Relaxed structures from a DFT study of these cases:
- an O vacancy with added Cl near the interface of orthorhombic HfO2(100) on amorphous SiO2
- an O vacancy near the interface of orthorhombic HfO2(100) on amorphous SiO2

They can include metastable forms and reference structures, such as a clean host or a free molecule. Learned potentials proposed many of the starting structures, and made any amorphous part.

A periodic cell (ClHf50O173Si37, charge +3), relaxed in HSE06:
261
Lattice="11.2608 0 0 0.0512 11.2991 0 0 0 25.829" pbc="T T T"
O 11.154 10.226 0.047
O 6.717 1.067 0.14
O 2.86 6.005 0.127
O 4.938 7.651 0.2
O 9.272 1.885 0.289
O 0.331 6.743 0.306
O 7.24 8.839 0.27
O 4.868 4.129 0.438
O 2.442 10.908 0.385
Hf 2.415 1.822 0.926
Hf 9.079 4.09 0.923
Hf 1.085 4.935 0.902
Hf 3.542 9.263 1.018
Hf 4.611 5.879 1.236
Hf 11.247 8.555 1.161
Hf 6.803 10.677 1.24
Hf 5.896 2.771 1.337
Hf 10.427 0.596 1.425
Hf 8.195 7.363 1.377
O 4.227 1.596 1.803
O 8.755 10.698 1.767
O 10.866 3.699 1.855
O 6.542 6.174 1.874
O 1.85 8.422 1.885
O 7.68 3.314 2.416
O 2.024 3.386 2.436
O 5.316 10.066 2.402
O 0.936 1.091 2.479
O 9.885 7.896 2.537
O 3.245 5.568 2.648
O 8.854 5.579 2.577
O 4.157 7.885 2.62
O 6.482 1.009 2.722
O 11.002 10.177 2.674
O 0.729 6.12 2.954
O 7.481 8.621 2.991
O 9.778 1.613 3.131
O 5.308 3.948 3.062
O 3.012 10.691 3.068
Hf 4.594 0.511 3.578
Hf 0.269 2.832 3.587
Hf 7.025 5.081 3.607
Hf 2.414 7.294 3.565
Hf 9.232 9.652 3.673
Hf 5.627 8.559 3.923
Hf 7.933 1.795 3.995
Hf 3.427 4.046 3.977
Hf 10.264 6.272 3.982
Hf 1.255 10.836 3.971
O 3.482 1.952 4.501
O 10.315 4.213 4.544
O 5.814 6.497 4.484
O 1.257 8.748 4.506
O 8.076 11.048 4.544
O 9.542 8.068 5.034
O 5.05 10.314 5.019
O 0.511 1.294 5.089
O 7.298 3.546 5.058
O 2.745 5.799 5.101
O 1.669 3.539 5.21
O 8.431 5.801 5.201
O 3.935 8.049 5.23
O 6.152 1.29 5.305
O 10.66 10.344 5.256
O 4.668 4.246 5.722
O 0.151 6.498 5.741
O 6.928 8.793 5.682
O 9.132 2.004 5.797
O 2.429 11.044 5.762
Hf 2.296 1.796 6.245
Hf 9.084 4.064 6.243
Hf 4.566 6.314 6.211
Hf 0.081 8.594 6.214
Hf 6.832 10.841 6.232
Hf 8.08 7.392 6.535
Hf 10.344 0.612 6.606
Hf 5.867 2.871 6.602
Hf 1.363 5.114 6.609
Hf 3.632 9.627 6.564
O 6.396 6.218 7.122
O 1.92 8.475 7.107
O 4.115 1.771 7.21
O 10.884 3.946 7.228
O 8.637 10.81 7.208
O 9.845 7.955 7.621
O 5.382 10.206 7.633
O 0.845 1.143 7.742
O 7.634 3.427 7.716
O 3.156 5.628 7.662
O 8.758 5.665 7.824
O 4.266 7.948 7.85
O 11.037 10.167 7.799
O 6.524 1.138 7.93
O 1.99 3.374 7.872
O 7.484 8.529 8.34
O 5.296 3.938 8.407
O 0.772 6.244 8.36
O 3.052 10.75 8.374
O 9.755 1.711 8.514
Hf 4.719 0.613 8.848
Hf 2.491 7.426 8.809
Hf 9.207 9.67 8.807
Hf 0.183 2.869 8.909
Hf 6.931 5.226 8.868
Hf 10.154 6.424 9.131
Hf 3.468 4.029 9.195
Hf 1.229 10.819 9.182
Hf 7.869 1.961 9.288
Hf 5.67 8.645 9.262
O 1.245 8.774 9.649
O 5.655 6.572 9.716
O 10.452 4.403 9.933
O 3.535 1.896 9.977
O 8.316 11.217 10.137
O 2.735 5.789 10.165
O 9.533 8.134 10.194
O 5.111 10.432 10.221
O 10.668 10.33 10.278
O 7.296 3.726 10.37
O 8.4 5.947 10.384
O 0.455 1.28 10.504
O 6.164 1.457 10.52
O 1.681 3.469 10.459
O 3.846 8.145 10.579
O 4.588 4.277 11.014
O 11.267 6.62 11.006
O 6.961 8.965 10.962
O 9.097 2.272 11.147
O 2.286 10.879 11.112
Hf 1.197 5.152 11.441
Hf 4.402 6.349 11.437
Hf 0.083 8.658 11.37
Hf 9.883 0.468 11.454
Hf 2.289 1.603 11.483
Hf 9.024 4.304 11.505
Hf 6.551 10.943 11.575
Hf 8.158 7.551 11.825
Hf 5.942 3.068 12.007
O 6.334 6.305 12.144
O 1.697 8.35 12.346
Hf 3.289 9.457 12.317
O 10.918 4.037 12.482
O 8.241 0.031 12.732
O 2.56 5.904 12.745
O 9.792 8.396 12.785
O 10.804 10.615 12.923
O 3.374 0.993 13.03
O 5.953 1.253 12.977
O 8.805 5.838 12.985
O 5.122 10.345 13.045
O 7.508 3.826 13.149
O 1.951 3.306 13.237
O 4.524 7.556 13.214
O 4.621 3.406 13.466
O 7.197 8.229 13.511
Si 6.053 7.138 13.58
Si 4.73 0.496 13.775
Si 0.45 3.781 13.867
Si 10.252 9.454 13.971
Cl 8.496 0.919 14.128
Si 7.846 5.138 14.139
O 2.784 9.79 14.227
Si 3.3 3.487 14.32
O 0.732 5.269 14.435
Si 2.218 6.009 14.382
O 11.125 2.553 14.645
O 6.502 5.949 14.616
O 0.28 8.86 14.692
O 3.216 4.934 15.026
O 9.102 9.586 15.086
O 2.292 7.369 15.172
Si 1.823 8.93 15.18
O 4.783 0.682 15.382
O 2.928 2.393 15.438
O 8.76 4.935 15.443
O 0.339 0.281 15.929
Si 11.075 1.787 16.085
O 9.499 1.731 16.437
Si 4.131 1.833 16.375
O 9.463 7.333 16.381
O 5.102 3.13 16.529
Si 9.126 8.913 16.584
Si 9.397 5.76 16.724
O 1.717 9.506 16.698
O 0.617 2.696 17.141
O 10.808 5.044 17.055
Si 0.49 10.473 17.142
O 10.352 9.662 17.34
O 7.508 3.058 17.356
O 7.706 9.101 17.368
Si 8.747 2.168 17.811
Si 6.046 3.554 17.78
O 3.656 1.396 17.855
Si 11.129 3.806 18.067
O 8.598 5.538 18.08
O 6.079 5.124 18.179
O 0.679 0.075 18.463
O 8.259 0.852 18.572
O 9.809 3.055 18.65
Si 7.035 8.879 18.86
O 5.561 2.683 19.041
Si 7.327 5.789 19.017
O 5.427 8.998 19.142
Si 4.232 1.82 19.341
O 0.782 4.263 19.281
O 7.32 7.36 19.276
O 1.296 6.838 19.628
O 0.643 9.332 19.898
O 7.741 9.935 19.851
Si 8.457 0.042 19.955
Si 0.328 10.894 19.963
O 4.652 0.492 20.12
Si 1.203 5.387 20.335
O 10.045 11.096 20.255
O 3.296 2.654 20.378
O 7.491 5.051 20.434
O 3.093 8.642 20.424
Si 1.551 8.177 20.502
Si 4.692 8.732 20.584
O 2.663 5.094 20.923
O 1.068 0.4 21.094
O 7.929 0.964 21.143
O 5.109 4.329 21.193
O 5.228 7.39 21.317
Si 3.595 3.894 21.412
O 0.193 5.468 21.605
Si 4.692 0.133 21.702
Si 6.6 4.604 21.705
O 5.082 9.868 21.674
O 0.977 7.926 22.003
O 7.232 3.256 22.298
O 3.289 0.384 22.407
Si 7.236 1.658 22.386
Si 1.718 0.624 22.537
O 5.756 1.037 22.513
Si 0.419 6.595 22.753
O 6.499 5.747 22.85
Si 5.479 7.002 22.865
O 3.394 3.657 23.011
O 1.42 2.1 23.135
O 4.089 6.699 23.624
O 10.333 6.711 23.634
O 8.093 1.358 23.741
O 6.191 8.206 23.716
O 1.222 10.864 23.651
O 1.595 6.234 23.793
Si 2.534 2.825 24.095
Si 2.806 6.944 24.599
O 3.338 1.736 24.962
O 2.638 8.465 25.136
Si 7.912 1.895 25.224
Si 10.139 6.407 25.221
Si 5.882 8.676 25.201
Si 1.139 11.058 25.227
O 1.878 3.551 25.461
O 10.634 4.756 25.49
O 7.422 3.392 25.604
O 5.206 10.093 25.607
O 0.592 1.222 25.773
O 8.602 5.865 25.802
O 9.642 7.954 25.818

A periodic cell (ClHf50O173Si37, charge +2, net moment 1 μB), relaxed in HSE06:
261
Lattice="11.2608 0 0 0.0512 11.2991 0 0 0 25.829" pbc="T T T"
O 9.628 7.975 0
O 11.163 10.23 0.035
O 6.71 1.073 0.126
O 2.839 6.023 0.176
O 4.919 7.663 0.211
O 9.271 1.891 0.276
O 0.305 6.749 0.327
O 7.224 8.841 0.255
O 4.866 4.145 0.421
O 2.445 10.929 0.391
Hf 2.409 1.835 0.918
Hf 9.072 4.097 0.914
Hf 1.068 4.939 0.908
Hf 3.54 9.299 1.071
Hf 4.613 5.886 1.248
Hf 11.249 8.569 1.164
Hf 6.809 10.684 1.229
Hf 5.888 2.781 1.322
Hf 10.427 0.601 1.41
Hf 8.189 7.378 1.381
O 8.761 10.695 1.739
O 4.228 1.597 1.773
O 10.857 3.692 1.834
O 6.542 6.187 1.873
O 1.842 8.43 1.899
O 7.679 3.316 2.396
O 2.018 3.398 2.413
O 5.326 10.059 2.389
O 0.946 1.089 2.451
O 9.891 7.895 2.536
O 8.853 5.583 2.563
O 4.151 7.887 2.628
O 6.48 1.011 2.695
O 3.263 5.569 2.665
O 10.996 10.184 2.669
O 0.736 6.103 2.943
O 5.313 3.95 3.041
O 7.487 8.629 2.979
O 3.023 10.673 3.022
O 9.779 1.613 3.104
Hf 4.604 0.511 3.564
Hf 0.273 2.827 3.575
Hf 7.032 5.082 3.602
Hf 2.414 7.288 3.575
Hf 9.24 9.648 3.675
Hf 5.634 8.555 3.921
Hf 7.935 1.797 3.973
Hf 3.431 4.043 3.975
Hf 10.27 6.267 3.975
Hf 1.265 10.827 3.955
O 3.475 1.949 4.446
O 10.313 4.209 4.514
O 5.822 6.494 4.474
O 1.261 8.741 4.504
O 8.081 11.051 4.504
O 0.512 1.282 5.037
O 7.299 3.543 5.036
O 9.545 8.066 5.022
O 5.052 10.31 4.99
O 2.747 5.795 5.099
O 1.673 3.533 5.19
O 8.441 5.794 5.187
O 3.938 8.04 5.221
O 6.16 1.287 5.259
O 10.688 10.327 5.266
O 4.67 4.244 5.701
O 0.164 6.5 5.72
O 6.935 8.789 5.655
O 2.447 11.04 5.709
O 9.133 1.999 5.761
Hf 2.299 1.785 6.225
Hf 9.088 4.054 6.232
Hf 4.577 6.309 6.208
Hf 0.076 8.582 6.23
Hf 6.84 10.841 6.211
Hf 8.097 7.396 6.528
Hf 3.631 9.63 6.548
Hf 10.335 0.607 6.593
Hf 5.873 2.857 6.582
Hf 1.37 5.108 6.599
O 4.132 1.743 7.123
O 6.408 6.22 7.113
O 1.911 8.493 7.112
O 8.658 10.757 7.124
O 10.896 3.96 7.177
O 0.847 1.133 7.646
O 3.161 5.631 7.648
O 9.864 7.927 7.601
O 5.392 10.189 7.586
O 7.636 3.425 7.697
O 8.761 5.652 7.802
O 4.263 7.935 7.819
O 6.512 1.159 7.88
O 1.995 3.379 7.853
O 10.996 10.192 7.89
O 0.783 6.241 8.347
O 7.511 8.519 8.298
O 3.05 10.761 8.322
O 9.75 1.733 8.441
O 5.306 3.943 8.378
Hf 4.725 0.609 8.822
Hf 2.507 7.413 8.8
Hf 9.162 9.711 8.844
Hf 0.194 2.85 8.875
Hf 6.948 5.199 8.856
Hf 10.161 6.383 9.099
Hf 3.486 4.026 9.18
Hf 5.69 8.636 9.207
Hf 1.238 10.83 9.19
Hf 7.883 1.922 9.275
O 5.655 6.539 9.68
O 1.269 8.771 9.658
O 3.551 1.965 9.787
O 8.135 11.208 9.796
O 10.384 4.339 9.868
O 2.747 5.788 10.168
O 9.583 8.123 10.161
O 5.157 10.406 10.154
O 0.576 1.262 10.264
O 7.302 3.716 10.406
O 8.414 5.956 10.375
O 6.124 1.471 10.536
O 1.696 3.484 10.482
O 3.86 8.129 10.54
O 10.738 10.356 10.539
O 6.946 8.896 10.874
O 4.583 4.258 11.029
O 11.286 6.522 11.019
O 2.521 10.929 11.034
O 9.108 2.209 11.158
Hf 0.123 8.532 11.339
Hf 2.382 1.63 11.409
Hf 4.462 6.348 11.408
Hf 9.04 4.303 11.496
Hf 1.299 5.127 11.533
Hf 6.644 10.95 11.493
Hf 10.092 0.583 11.707
Hf 8.206 7.612 11.788
Hf 5.956 3.068 12.065
O 6.381 6.347 12.13
O 8.517 10.808 12.15
Hf 3.4 9.468 12.248
O 1.724 8.453 12.365
O 10.924 3.988 12.48
O 2.683 6.032 12.719
O 3.825 1.423 12.778
O 9.844 8.588 12.774
O 8.863 5.907 12.97
O 5.148 10.49 12.969
O 6.338 1.282 13.077
Cl 0.834 0.861 13.165
O 7.574 3.885 13.167
O 4.591 7.667 13.167
O 2.008 3.551 13.271
O 7.241 8.315 13.443
Si 6.108 7.216 13.54
O 4.765 3.693 13.589
O 9.835 11.149 13.628
Si 4.951 0.662 13.701
Si 0.464 3.911 13.887
Si 7.903 5.218 14.134
Si 9.972 9.577 14.089
O 2.825 9.964 14.125
O 0.7 5.493 14.221
Si 3.369 3.708 14.339
Si 2.208 6.191 14.313
O 6.568 6.058 14.604
O 0.223 9.314 14.552
O 11.126 2.893 14.902
O 2.156 7.579 15.039
Si 1.774 9.163 15.032
O 3.145 5.136 15.079
O 4.829 0.833 15.309
O 8.907 9.37 15.252
O 2.971 2.547 15.389
O 8.787 5.056 15.472
O 0.358 0.427 15.99
Si 11.051 1.905 16.192
Si 4.159 1.953 16.323
O 9.479 1.765 16.504
O 5.091 3.271 16.544
O 9.665 7.333 16.596
O 1.725 9.618 16.593
Si 9.426 5.761 16.812
Si 9.168 8.865 16.761
Si 0.529 10.562 17.131
O 10.787 4.967 17.153
O 0.602 2.653 17.36
O 7.496 3.165 17.354
O 10.385 9.761 17.352
O 7.771 9.01 17.575
O 3.688 1.458 17.79
Si 8.671 2.199 17.832
Si 6.038 3.651 17.803
O 8.577 5.595 18.148
Si 11.064 3.766 18.217
O 6.07 5.205 18.266
O 0.817 0.031 18.506
O 8.074 0.897 18.555
O 9.712 3.039 18.756
O 5.562 2.735 19.036
Si 7.037 8.859 19.028
Si 7.334 5.813 19.125
O 5.413 8.957 19.188
Si 4.231 1.862 19.295
O 0.693 4.237 19.435
O 7.338 7.362 19.524
O 1.2 6.839 19.669
Si 8.387 0.118 19.936
O 0.497 9.322 19.991
O 7.667 10.004 19.976
Si 0.289 10.904 19.956
O 4.645 0.527 20.076
O 10 11.195 20.071
O 3.282 2.694 20.326
Si 1.161 5.402 20.408
O 3.007 8.666 20.356
O 7.505 4.991 20.496
Si 1.474 8.188 20.523
Si 4.6 8.725 20.59
O 2.651 5.131 20.928
O 0.963 0.406 21.132
O 7.971 1.073 21.143
O 5.09 4.346 21.199
Si 3.572 3.911 21.393
O 5.099 7.39 21.352
Si 4.651 0.16 21.659
O 0.181 5.476 21.693
O 4.962 9.882 21.663
Si 6.568 4.605 21.753
O 0.999 7.931 22.054
O 3.251 0.486 22.334
Si 7.22 1.666 22.404
O 7.155 3.265 22.404
Si 1.677 0.656 22.535
O 5.759 0.995 22.479
Si 0.412 6.62 22.815
O 6.461 5.781 22.86
Si 5.417 7.016 22.889
O 3.358 3.653 22.984
O 1.363 2.125 23.138
O 8.086 1.335 23.743
O 4.056 6.686 23.677
O 10.31 6.761 23.658
O 6.131 8.237 23.708
O 1.254 10.869 23.651
O 1.572 6.246 23.859
Si 2.501 2.837 24.085
Si 2.784 6.967 24.657
O 3.309 1.74 24.933
Si 7.91 1.897 25.22
Si 10.119 6.425 25.238
O 2.613 8.489 25.169
Si 5.852 8.69 25.208
Si 1.151 11.064 25.227
O 1.868 3.569 25.452
O 10.618 4.772 25.479
O 7.421 3.397 25.585
O 5.188 10.111 25.613
O 0.588 1.23 25.754
O 8.586 5.879 25.799

A periodic cell (ClHf50O173Si37, charge +1), relaxed in HSE06:
261
Lattice="11.2608 0 0 0.0512 11.2991 0 0 0 25.829" pbc="T T T"
O 9.636 7.965 0.018
O 11.161 10.215 0.033
O 6.714 1.068 0.134
O 2.863 6.012 0.143
O 4.93 7.646 0.211
O 9.271 1.889 0.278
O 0.329 6.751 0.324
O 7.232 8.834 0.272
O 4.867 4.135 0.423
O 2.44 10.915 0.383
Hf 2.403 1.82 0.935
Hf 9.077 4.096 0.931
Hf 1.085 4.944 0.935
Hf 3.543 9.295 1.086
Hf 11.253 8.562 1.178
Hf 6.807 10.68 1.243
Hf 5.883 2.776 1.337
Hf 4.613 5.874 1.258
Hf 10.423 0.592 1.415
Hf 8.192 7.364 1.398
O 8.757 10.688 1.748
O 4.227 1.585 1.781
O 10.867 3.685 1.836
O 6.545 6.172 1.876
O 1.852 8.414 1.898
O 0.942 1.073 2.442
O 7.675 3.304 2.405
O 2.017 3.374 2.43
O 5.328 10.038 2.398
O 9.895 7.883 2.55
O 3.229 5.546 2.643
O 8.853 5.572 2.57
O 4.154 7.863 2.637
O 6.471 0.999 2.708
O 10.997 10.172 2.66
O 0.728 6.094 2.942
O 5.304 3.955 3.039
O 7.488 8.606 2.995
O 3.025 10.661 3.006
O 9.772 1.605 3.101
Hf 4.602 0.491 3.58
Hf 0.267 2.816 3.588
Hf 7.031 5.069 3.621
Hf 2.418 7.27 3.59
Hf 9.242 9.635 3.689
Hf 5.637 8.531 3.942
Hf 7.929 1.785 3.991
Hf 3.428 4.03 3.988
Hf 10.268 6.253 3.996
Hf 1.266 10.813 3.954
O 3.488 1.937 4.454
O 10.309 4.198 4.514
O 5.814 6.474 4.481
O 1.262 8.729 4.498
O 8.076 11.035 4.519
O 0.517 1.259 5.008
O 7.286 3.529 5.042
O 9.539 8.049 5.041
O 5.053 10.29 5.001
O 2.749 5.774 5.095
O 1.675 3.51 5.2
O 8.439 5.779 5.198
O 3.937 8.021 5.235
O 10.676 10.313 5.227
O 6.159 1.268 5.286
O 9.132 1.994 5.745
O 4.667 4.221 5.711
O 0.176 6.484 5.716
O 6.929 8.766 5.674
O 2.461 11.019 5.7
Hf 2.302 1.763 6.238
Hf 4.564 6.289 6.241
Hf 0.078 8.57 6.226
Hf 6.829 10.821 6.24
Hf 9.079 4.041 6.256
Hf 10.326 0.593 6.569
Hf 5.857 2.838 6.615
Hf 1.363 5.082 6.622
Hf 8.085 7.369 6.562
Hf 3.639 9.609 6.576
O 6.401 6.186 7.118
O 1.916 8.48 7.116
O 4.123 1.728 7.166
O 10.895 3.934 7.165
O 8.643 10.756 7.155
O 0.824 1.107 7.575
O 9.864 7.903 7.623
O 5.393 10.17 7.61
O 7.625 3.397 7.7
O 3.152 5.602 7.653
O 8.756 5.631 7.817
O 4.261 7.913 7.842
O 11.016 10.139 7.768
O 6.512 1.119 7.923
O 1.988 3.34 7.882
O 0.773 6.21 8.334
O 7.499 8.496 8.326
O 3.063 10.752 8.333
O 9.737 1.704 8.414
O 5.285 3.911 8.4
Hf 2.489 7.387 8.825
Hf 9.207 9.66 8.817
Hf 4.728 0.589 8.884
Hf 0.183 2.811 8.887
Hf 6.943 5.167 8.88
Hf 10.169 6.366 9.148
Hf 1.219 10.767 9.122
Hf 3.469 3.963 9.242
Hf 7.888 1.891 9.308
Hf 5.684 8.617 9.261
O 5.678 6.527 9.701
O 1.234 8.724 9.655
O 3.547 1.917 9.913
O 10.371 4.303 9.867
O 8.263 11.182 9.963
O 0.644 1.197 10.109
O 2.749 5.753 10.172
O 9.531 8.096 10.209
O 5.13 10.38 10.186
O 10.662 10.311 10.275
O 7.287 3.67 10.391
O 8.409 5.885 10.38
O 1.651 3.467 10.535
O 3.849 8.1 10.544
O 6.159 1.407 10.572
O 4.595 4.239 11.033
O 0.042 6.526 10.967
O 6.924 8.863 10.962
O 9.112 2.173 11.128
O 2.338 10.82 11.083
Hf 2.222 1.535 11.445
Hf 4.441 6.318 11.421
Hf 0.061 8.611 11.386
Hf 9.05 4.212 11.496
Hf 9.762 0.306 11.588
Hf 1.284 5.153 11.558
Hf 6.611 10.877 11.634
Hf 8.162 7.468 11.816
Hf 5.94 3.011 12.061
O 6.342 6.231 12.154
O 1.714 8.264 12.33
Hf 3.287 9.412 12.267
O 10.903 4.147 12.546
O 8.318 10.962 12.576
O 2.732 5.942 12.759
O 10.783 10.152 12.8
O 3.477 1.153 12.941
O 9.847 7.997 12.87
Cl 0.299 1.311 13.013
O 8.746 5.723 12.959
O 5.065 10.368 13.032
O 6.062 1.234 13.085
O 7.521 3.704 13.217
O 4.579 7.58 13.192
O 1.952 3.541 13.339
O 4.658 3.487 13.543
O 7.236 8.151 13.525
Si 6.074 7.085 13.581
Si 4.741 0.534 13.752
Si 0.442 3.988 13.947
Si 10.215 9.161 13.962
Si 7.832 5.061 14.145
O 2.681 9.892 14.131
O 0.772 5.546 14.33
Si 3.312 3.603 14.361
Si 2.322 6.139 14.372
O 6.485 5.881 14.62
O 0.261 8.743 14.788
O 11.078 3.045 15.022
O 3.225 5.036 15.112
Si 1.822 8.996 15.14
O 9.089 9.527 15.054
O 2.455 7.496 15.171
O 4.707 0.7 15.374
O 2.895 2.478 15.448
O 8.768 4.989 15.46
O 0.379 0.456 15.941
Si 11.072 1.937 16.208
Si 4.089 1.866 16.353
O 9.507 1.736 16.539
O 5.074 3.156 16.521
O 9.503 7.373 16.468
Si 9.145 8.957 16.586
O 1.736 9.628 16.641
Si 9.392 5.79 16.747
O 10.786 5.062 17.141
Si 0.509 10.584 17.09
O 7.478 3.125 17.338
O 10.359 9.781 17.292
O 0.6 2.69 17.395
O 7.725 9.146 17.385
O 3.632 1.435 17.848
Si 8.69 2.22 17.84
Si 6.011 3.6 17.761
O 8.552 5.578 18.082
Si 11.058 3.845 18.194
O 6.029 5.171 18.173
O 0.748 0.081 18.467
O 8.117 0.931 18.601
O 9.703 3.119 18.737
Si 7.029 8.921 18.86
O 5.53 2.741 19.035
Si 7.282 5.827 19.007
O 5.418 9.057 19.146
Si 4.206 1.869 19.324
O 7.277 7.397 19.282
O 0.692 4.32 19.41
O 1.298 6.895 19.681
Si 8.417 0.094 19.943
O 7.743 9.961 19.866
Si 0.313 10.938 19.942
O 0.573 9.364 19.957
O 4.642 0.547 20.11
O 10.027 11.202 20.149
O 3.268 2.696 20.37
O 7.451 5.088 20.424
Si 1.183 5.454 20.404
O 3.071 8.737 20.426
Si 1.537 8.245 20.541
Si 4.677 8.795 20.586
O 2.649 5.134 20.962
O 1.02 0.437 21.103
O 7.922 0.964 21.182
O 5.086 4.348 21.209
O 5.186 7.444 21.323
Si 3.57 3.917 21.426
Si 4.675 0.192 21.693
Si 6.579 4.637 21.701
O 0.176 5.55 21.666
O 5.084 9.93 21.672
O 1.002 7.992 22.056
O 7.233 3.295 22.287
O 3.263 0.426 22.377
Si 7.22 1.697 22.395
Si 1.691 0.654 22.536
O 5.726 1.106 22.508
O 6.481 5.79 22.835
Si 0.422 6.669 22.809
Si 5.452 7.041 22.868
O 3.372 3.665 23.019
O 1.39 2.127 23.136
O 4.073 6.719 23.63
O 1.224 10.875 23.642
O 8.077 1.387 23.741
O 10.327 6.779 23.669
O 6.164 8.239 23.721
O 1.594 6.274 23.829
Si 2.511 2.835 24.108
Si 2.812 6.974 24.639
O 3.314 1.73 24.947
Si 7.906 1.906 25.232
Si 10.135 6.423 25.248
O 2.64 8.491 25.164
Si 5.863 8.68 25.222
Si 1.143 11.056 25.224
O 1.871 3.56 25.473
O 10.632 4.774 25.493
O 7.417 3.403 25.602
O 5.197 10.101 25.622
O 0.583 1.221 25.751
O 8.596 5.873 25.803
